Compound & Symmetry & System & Theory & Remark & Result \\
\hline
amorphous In-Zn oxide (In:Zn = 5:1) & - & O atom (neighbours In at 2.10 Å (which has 5 O), In at 2.14 Å (5 O), In at 2.19 Å (5 O); 3.18 Å from the defect) at an O vacancy (charge +2; the missing O was bonded to 3 In; nearest metals In at 2.3 Å, In at 2.5 Å, In at 3.2 Å, In at 3.6 Å and In at 3.7 Å) & LAK ΔSCF on r2SCAN geometries & not checked against measurements; a learned potential made the glass; includes a lasting rearrangement of the glass; without the cell's charged background, about 0.2 eV higher per unit of positive charge & O 1s binding energy relative to the average for oxygen in the defect-free film 0.01 eV \\
MgO (magnesium oxide) & Fm-3m & gallium-scandium pair (Ga_Mg–Sc_Mg), charge 0, atom: O with 4 Mg at 1.90 to 2.15 Å, 1 Sc at 2.11 Å and 1 Ga at 2.47 Å, 2.1 Å from the defect & r2SCAN ΔSCF & such values missed their lab check & binding-energy shift of the O 1s photoemission peak from its position in the defect-free material -0.96 eV; O 1s initial-state CLS vs. defect-free bulk -0.49 eV; core-hole screening component of the oxygen 1s XPS chemical shift vs. the defect-free crystal -0.47 eV \\